Q: What does PBEsol+DMFT give for Ti6Al3CN2 [C2/m] (constrained to the Hf6Al3CN2 lattice)?
A: The maximum dynamically screened moment of a d shell in the paramagnetic state is 0.142 μ_B, the largest instantaneous d-shell magnetic moment is 1.565 μ_B and the quasiparticle mass enhancement factor m*/m_b is 1.219.